We ran SCAN+rVV10 on Ba2LaZrO6 (C2/m) and found that its atomic volume is 16.6 Å³ per atom.